Computed values

SrPt3Al2 [P6/mmm], r2SCAN structure
functional: r²SCAN+SOC
⟨v_F⟩: 9.90 ×10⁵ m/s

HfSiO4 [I41/amd], vacancy of Hf, net spin 0 μB at charge -2 and 1 μB at charge -3
functional: r²SCAN
remark: a lower electronic state was found; one charge is never the lowest (negative U); less sure for a partly filled level; such values missed their lab check
energy released on relaxing charge state -2 from the equilibrium geometry of charge state -3 to its own: 0.77 eV
energy released on relaxing charge state -3 from the equilibrium geometry of charge state -2 to its own: 4.53 eV

sixth intermediate in the aqueous cleavage of the Si-N bond of Si(NH2)2F-NHSiH3 (a cluster model of silicon nitride) by water (helped by NH4⁺), 3 further explicit waters, etchant at 1 mol/L, associative path; at this point: adduct
functional: B3LYP-D4/C-PCM
Si–N(leaving group) distance: 1.967 Å

hydroxylated monoclinic ZrO2(-111) surface (4.5 bridging OH/nm²), S atom (in CH3O3S; bonded to 3 O and C) of the adsorbed product of the step OH* + MeSO3H → O3SMe* + H2O, surface coverage 0.75 nm⁻²
functional: PBEsol ΔSCF on r²SCAN+rVV10 geometries
remark: not checked against measurements; the product may have lower forms
ΔE_B(S 2p3/2) relative to gas-phase MeSO3H (S bound to 3 O and C): -1.35 eV

amorphous HfO2 with 6.7 OH per nm², H2O adsorbed on a full inhibitor layer of acetylacetone (enol) (bound by Hacac + OH* → C5H7O2* + H2O; 3.3 per nm²), 1.19 nm² cell
functional: transition-state theory on HSE06-D3(BJ)//r²SCAN+rVV10
remark: r2SCAN+rVV10 missed its lab check on layers' densities and losses; one patch of a glass that a learned potential made
activation energy for molecular desorption from the Arrhenius equation at 250 °C: 0.69 eV
log10 of the molecular desorption rate constant in s⁻¹ at 150 °C: 7.9
log10 of the molecular desorption rate constant in s⁻¹ at 250 °C: 9.5
log10 of the molecular desorption rate constant in s⁻¹ at 350 °C: 10.5
log10 of the molecular desorption rate constant in s⁻¹ at 450 °C: 11.3

orthorhombic CaNiGa2 [Cmcm], r2SCAN-optimized geometry with lattice parameters a < c < b
functional: PBEsol + Boltzmann transport with a constant mean free path
remark: the same calculation in r2SCAN missed its lab check
n_H(295 K) from the magnitude of the mean Hall coefficient: 11.5 ×10²² cm⁻³
Hall mobility at 295 K divided by the mean free path in nm: 0.433 cm²/Vs

zinc monoxide, N–N defect pair (NO–NO), charge -1, spin 1/2, about Cs symmetry, nucleus: Zn with 1 N at 1.96 Å and 3 O at 1.98 to 2.00 Å, 1.96 Å from the atom with the most spin
functional: HSE
quadrupole coupling constant of ⁶⁷Zn: -9.89 MHz
asymmetry parameter of the electric-field-gradient (EFG) tensor: 0.38
site spin magnetisation (Voronoi-cell integration): 0.033 electrons
atomic s spin population ρ_s (PAW sphere): 0.005 electrons
p-orbital spin population in the atom's PAW sphere: 0.014 electrons
d-orbital spin population in the atom's PAW sphere: 0.015 electrons

a-InGaZnO (In:Ga:Zn = 2:2:1) with one O atom replaced by N, O site with Zn–O = 1.91 Å and In–O = 2.14, 2.18, 2.25 Å before defect formation
functional: DD-PBE0
remark: a learned potential made the glass; not checked against measurements, and a related check on crystals missed; one site in one model
(-1/+1) CTL below the CBM: 1.13 eV
(-1/+1) CTL above the VBM: 2.43 eV

bilayer HfSe2 with parallel AbC AbC stacking, site order: bottom to top, uppercase = anion
functional: HSE06 on r²SCAN+rVV10 geometries
remark: not checked against measurements
valence band maximum at the Γ point with respect to the top-surface vacuum level: -6.069 eV
share of the VBM partial charge density in layer 1 from the bottom: 50 %
share of the VBM partial charge density in layer 2 from the bottom: 50 %
conduction band minimum at M relative to the top vacuum level: -4.853 eV
proportion of the conduction-band-edge state localised in layer 1 from the bottom: 50 %
proportion of the conduction-band-edge state localised in layer 2 from the bottom: 50 %

low-density amorphous InGaZnO4 (mass density 4.75 g/cm³) containing an O_i defect, charge 0, as a peroxide ion, with O bonded to Ga at 1.86 Å, and O bonded to Zn at 1.97 Å, In at 2.14 Å
functional: r²SCAN
remark: a learned potential made the glass
interatomic distance in the O–O bond: 1.481 Å
wavenumber of the highest harmonic normal mode of the defect in a frozen host: 872 cm⁻¹
mean Bader charge on those oxygen atoms: -0.71 e

wurtzite-type AlN containing Hf at 12.5% of cation sites and charge-balancing cation vacancies at 4.17% of cation sites, zero external stress, single Al40Hf6N48 SQS cell, lowest-lying free (unconstrained) switching path found, 48-f.u. cell
functional: HSE06 on r²SCAN+rVV10 geometries
remark: not checked against measurements
polarisation switching barrier: 66.6 meV per formula unit

cubic cobalt monosilicide [P213], nitrogen displaced off-center from the cobalt lattice site
functional: RPBE
remark: not checked against measurements
defect formation energy relative to the lowest-energy N site at the Co-rich limit where a native defect becomes spontaneous: 1.63 eV
defect formation energy relative to the lowest-energy N site at the Si-rich limit where a native defect becomes spontaneous: 0.00 eV
formation energy relative to the most stable N site, at the midpoint of the chemical potential range: 0.10 eV

Y_Zr–V_O pair at the 180° (010) DW in polar o-phase ZrO2 (Pca2_1), for a complex in the +1 charge state at (0, 0, 0) and (-0.25, -0.25, 0.25) of the nonpolar parent cell, 3-fold oxygen site, one complex per 54 Å² of Pbca-like wall, tetragonal distortion inverted, polar layers in registry
functional: PBEsol on r²SCAN+rVV10 geometries
remark: not checked against measurements; uncorrected for its images' field, which can attract the wall; the defect changes its form as the wall passes
defect energy offset between the two domains, magnitude: 0.001 eV

isolated rhodium atom on a free-standing hexagonal BN monolayer with a single boron vacancy
functional: RPBE on r²SCAN+rVV10 geometries
remark: not checked against measurements; leaving the opening costs more
permeation barrier across the sheet, referenced to the landing site: 2.64 eV

gaseous FeCp, name: (cyclopentadienyl)iron
functional: ωB97M-V//ωB97X-D3(BJ)
remark: a ground state's spin is unsure
ΔE_elec (quartet − sextet): 0.06 eV

amorphous phase of SiO2, reaction Si-O + HF → Si-F + H-O of one molecule with one Si-O bond, one typical bond, r = 1.62 Å, θ(Si–O–Si) = 128°, nearest neighbors of attacked Si: 4 O, of leaving O: 2 Si
functional: rev-vdW-DF2 on r²SCAN+rVV10 geometries
remark: not checked against measurements; a learned potential made the glass
E(pre-reaction complex) − E(empty glass) − E(free molecule): -0.27 eV

C segregated to the coincidence interface between Cu(111) and Ti(0001), 0.66 nm² of interface per solute atom, supercell with 4:3 surface cells, rotation angle 30°, in-plane strains in Ti of -0.6% and -0.6%
functional: RPBE
remark: the same calculation in r2SCAN missed its lab check; an idealized interface, with no sites tried inside the Ti; a lower, rearranged form isn't counted; the conductor would break within itself first
effect of solute on work of separation, per solute atom, Rice-Wang (positive = cohesion-enhancing, negative = embrittling), Cu-side fracture surface carrying the solute: 1.94 eV

tetragonal (P42/nmc) ZrO2 with Si on 6.25% of the cation sites, clamped to the polar phase's (001) plane at +2% biaxial strain, in its own lowest orientation, one quasi-random Zr30Si2O64 cell
functional: r²SCAN+rVV10
remark: the tetragonal cell is distorted, and is tetragonal only on average
density: 5.696 g/cc
effective polar optical phonon frequency: 287 cm⁻¹

F-terminated Si(100)-(2×1) (one F per dimer atom), Cl atom (bonded to Si of the surface) of reacted AlCl3 (split into AlCl2F (with F from the slab, on F) and Cl (on Si)), surface coverage 0.85 nm⁻²
functional: r²SCAN ΔSCF on r²SCAN+rVV10 geometries
remark: its lab check passed, but had no case like this; other products may be lower
Cl 2p3/2 binding energy (referenced to the vacuum level of the adsorbate-free surface, calibrated to one measured line): 205.43 eV

reaction MoCp(CO)2(NO)* + H* → Mo(CO)2(NO)* + CpH* on Mo(321)
functional: RPBE//rev-vdW-DF2
remark: only an estimate, as no saddle converged; further bonds break past the saddle
activation energy relative to the separately adsorbed reactants: 1.66 eV

reaction Mo((CH3)3CN)2(N(CH3)2)* → Mo((CH3)3CN)2* + N(CH3)2* on Si-terminated Mo3Si(110)
functional: optB88-vdW//rev-vdW-DF2
remark: this method puts whole depositions too far uphill
energy change of the surface reaction, each species adsorbed on its own: -0.53 eV

conversion of adsorbed CH3C(O)CHCHCHCH and adsorbed oxygen into adsorbed CH3C(O)CHCHCHC and adsorbed OH on Rh(211)
functional: harmonic transition-state theory on RPBE//rev-vdW-DF2
200 °C forward rate constant per site at unit coverages, log10(k/s⁻¹): 6.4
300 °C forward rate constant per site at unit coverages, log10(k/s⁻¹): 7.6
400 °C forward rate constant per site at unit coverages, log10(k/s⁻¹): 8.4
log₁₀(k_−1/s⁻¹), reverse step, per site with θ = 1 for each reacting adsorbate, T = 300 °C: 0.6

layered hexagonal AlN with Ge donors on 12.5% of the cation sublattice and compensating metal-site vacancies on 4.17% of it, flat layers imposed, σ = 0, single SQS configuration, Al40Ge6N48
functional: DFT-LDA
remark: not checked against measurements
energy difference from the wurtzite phase, E − E_wurtzite: 190.1 meV per formula unit

model 2 of the amorphous SiO2/amorphous InGaZnO4 heterostructure, Ga atom (bonded to 5 O at 1.87 to 2.02 Å; 1.1 Å into the amorphous InGaZnO4 from the interface) in a stack
functional: r²SCAN ΔSCF on HSE06 geometries
remark: atoms' shifts narrowly missed their lab check; one small model of the interface
core-level shift (CLS) of Ga 2p from its mean binding energy at interior sites of the amorphous InGaZnO4: 0.00 eV